1. amorphous InGaZnO4, O atom (bonded to 2 In and 1 Ga; 3.13 Å from the defect) at interstitial H (charge -1; as a hydroxyl; nearest metals Ga at 2.4 Å, Ga at 2.6 Å, Zn at 2.9 Å, In at 2.9 Å and Zn at 3.0 Å): LAK on r²SCAN geometries (remark: such values missed their lab check; a learned potential made the glass; it may ionize in a larger cell; metals trap two of the electrons, and in HSE06 such forms are almost never as stable as charge +1; includes a lasting rearrangement of the glass) ¹⁷O NMR quadrupolar coupling parameter C_Q 4.49 MHz